Calculated properties

Calculations on tetragonal CaCu$_{2}$SiS$_{4}$ (I$\bar{4}$2m, tetragonal) with SevenNet-0 (machine-learned potential) yield an elastic constant C$_{44}$ of 23.22 GPa, a Hill-averaged Poisson ratio of 0.385, a speed of sound (longitudinal, polycrystalline) of 4.859 km s⁻¹, a speed of sound (shear waves, polycrystal) of 2.103 km s⁻¹ and a Debye temperature from elastic constants of 261.6 K. Calculations on tetragonal MgHgSe$_{2}$ (I$\bar{4}$2d, tetragonal) (-2% uniaxial deformation along [001]) with HSE06 yield a lowest optical phonon frequency at Γ (imaginary shown as negative) of 32.83 1/cm. With PBEsol, we obtain for orthorhombic Al$_{5}$N$_{2}$As$_{3}$ (Imm2, orthorhombic) a cell volume per atom of 16.8 Å^3/atom. With PBEsol, we obtain for orthorhombic Sn$_{2}$Si$_{2}$CGe$_{3}$ (Amm2, orthorhombic) (4 GPa) an average DOS within approximately ±0.2 eV of the Fermi level of 0.171 states/eV per atom. With r2SCAN, we obtain for monoclinic AgPbBr$_{3}$ (Pm, monoclinic) a shortest Br–neighbor distance in the first coordination shell of 2.660 angstrom and a longest Br bond length in the first coordination shell of 3.076 angstrom. With HSE03, we obtain for tetragonal TaGaP (P4/nmm, tetragonal) (constrained to the TaSiP lattice) a computed band gap E$_{g}$ of 0.00 eV. With rVV10, we obtain for monoclinic ZrGe$_{3}$S$_{2}$Se$_{6}$ (Pm, monoclinic) a bulk modulus B$_{0}$ of 29 GPa. With r²SCAN+SOC, we obtain for orthorhombic MgPd$_{2}$Zn (Cmmm, orthorhombic) a computed band gap E$_{g}$ of 0.00 eV.